Simulation summary

We ran HISS on an O vacancy near the interface of amorphous SiO2 on amorphous InGaZnO4 (model 2) (6.6 Å into the amorphous InGaZnO4 from interface 1, total charge +2, reaction: H in the O vacancy + H on a nearby anion → the vacancy + H2) (remark: one path at one site in one model; the end is hardly a minimum; the reactants have a lower arrangement; not checked against measurements) and found that its reaction energy is 1.61 eV.

We ran r2SCAN+rVV10 on a regular Si-O bond near the interface of HfO2/SiO2 on Si(001) (1.7 Å into the amorphous SiO2 from interface 1, the upper (001) face of Si against SiO2, total charge 0, reaction: among the atoms of Si-O + H2O, a step that breaks Hf-O and O-H and forms O-H and Si-O) (remark: one path at one site in one model; not checked against measurements) and found that its reaction energy is 2.38 eV.

We ran r2SCAN+rVV10 on a near-interface Si dangling bond with three O back-bonds at SiO₂/Si(110) (4.3 Å into the amorphous SiO2 from interface 2, total charge 0, reaction: Si• + H2 → Si-H + H) (remark: one path at one site in one model; the reactants have a lower arrangement; the products have a lower arrangement; the same calculation in HSE06 missed its lab check) and found that its reaction energy is 0.17 eV.

When Si dangling bond with two Si and one O back bonds near the Si(001)/Al₂O₃ interface (0.6 Å into the Si from interface 1, the upper (001) face of Si against Al2O3, total charge 0, reaction: Si• + HCl → Si-Cl + H) is calculated with r²SCAN (remark: one path at one site in one model; the released atom ends up bonded, not free; the products have a lower arrangement; not checked against measurements), the reaction energy is -0.85 eV.